compound & symmetry & system & theory & remark & result \\
\hline
Cd$_2$SeTe (100) & No. 31 & thickness t = 8.9 Å & GGA-PBEsol & - & calculated smallest direct gap 1.391 eV \\
HfPd2In & P4/mmm & (110) surface, 9.5 Å film & HSE & - & WF 4.24 eV \\
InVSe2 & P-6m2 & (11-20) surface, 6.6 Å film & HISS & - & calculated energy gap 0.00 eV \\
CaTl2Br4 & C2/m & (100) surface, 12.2 Å film & sX-LDA & - & calculated smallest direct gap 4.077 eV \\
DyTlSe$_2$ & No. 166 & - & HSE & - & calculated energy gap 0.00 eV \\
HfTi$_3$As$_2$P$_2$ & No. 156 & - & GGA-PBEsol & - & average DOS within approximately ±0.2 eV of the Fermi level 0.321 states/eV per atom; G$_H$ 89.43 GPa; Hill-averaged Young's modulus 221.7 GPa; elastic constant C$_{11}$ 221.6 GPa; elastic constant C$_{12}$ 89.13 GPa; elastic constant C$_{13}$ 103.0 GPa \\
GaAl3Sb4 & Pmm2 & neutral Sb-on-Al antisite (site 2 of 2), 32-atom cell, from the pure elements & vdW-DF-cx & doubtful: it includes the strain energy of another functional's geometry & defect formation energy 1.91 eV \\
Zr$_4$SnS$_8$ & No. 166 & Ta$_{\mathrm{Zr}}$ (site 1 of 2), 1 out of 8 & SG4 & - & average DOS within approximately ±0.4 eV of the Fermi level 0.412 states/eV per atom \\
TlO4Br & Pnma & (001) surface, 7.6 Å film & sX-LDA & - & ionisation energy 8.56 eV \\
K$_2$OsBr$_6$ (110) & No. 12 & thickness t = 5.9 Å & GGA-PBEsol & - & WF 5.17 eV \\
stannite-type Cu$_2$CdGeTe$_4$ & - & Ti$_{\mathrm{Cu}}$, 1 out of 8 & PBEsol+DMFT & - & largest paramagnetic-state d-shell local moment at long times 1.865 Bohr magnetons; max. instantaneous d moment 2.217 Bohr magnetons \\
PuSb$_2$ (110) & No. 64 & thickness t = 8.6 Å & PBEsol+SOC & - & average DOS within approximately ±0.4 eV of the Fermi level 1.896 states/eV per atom; largest on-site spin moment 4.853 Bohr magnetons; magnitude of the largest atomic orbital magnetic moment 2.627 Bohr magnetons \\
Cu2ZnGeTe4 & I-42m & Re substituting for Ge, 1 in 5 & TM & doubtful: it includes the strain energy of another functional's geometry & substitutional energy 2.80 eV \\
Ta$_3$B$_2$ & No. 127 & Ir$_{\mathrm{Ta}}$ (6-fold site), 1 out of 18 & HSE & - & average DOS within approximately ±0.4 eV of the Fermi level 0.211 states/eV per atom \\
Hf$_2$S$_3$Se & - & V$_{\mathrm{S}}$[0] (site 3 of 6) in a sheet, pure-element reservoirs, 36-atom supercell & HSE & doubtful: it includes the strain energy of another functional's geometry & defect formation energy 4.16 eV \\
GaBi2 & I4/mmm & - & GGA-PBEsol & - & compression modulus 47 GPa \\
Ga$_3$Al$_2$As$_5$ (100) & No. 119 & thickness t = 4.0 Å & HSE03 & - & ionisation energy 5.75 eV \\
Ag2BiSbSe4 & Imma & (110) surface, 11.4 Å film & HSE12s & - & calculated energy gap 1.27 eV \\
MoPt$_6$Ni$_5$ (001) & No. 71 & thickness t = 11.4 Å & GGA-PBEsol & - & WF 5.27 eV \\
Ti$_5$Se$_4$ & No. 87 & La$_{\mathrm{Ti}}$ (7-fold site), dopant: La, 10% & BEEF-vdW & - & average DOS within approximately ±0.4 eV of the Fermi level 0.785 states/eV per atom \\
V$_4$MoMn$_5$ & No. 123 & - & GGA-PBEsol & - & frequency of the lowest Γ-point optical mode (negative values denote imaginary frequencies) 75.33 cm^-1 \\
MnFeCoNi & No. 119 & - & HSEsol & - & average DOS within approximately ±0.2 eV of the Fermi level 0.415 states/eV per atom; spin polarization near E$_F$ -49.85 %; largest on-site spin moment 3.643 Bohr magnetons \\
Cs2VF4 & I4/mmm & (001) surface, 7.3 Å film & r2SCAN+D3(BJ)-ATM & not the ground state & magnetic moment 0.43 μ_B/atom \\
melilite-type Ca$_2$MgSi$_2$O$_7$ & - & Cu$_{\mathrm{Mg}}$, 1 out of 4 & PBEsol+D3(BJ) & - & net magnetic moment of the simulation cell (spin only) 1 Bohr magnetons; largest on-site spin moment 0.600 Bohr magnetons \\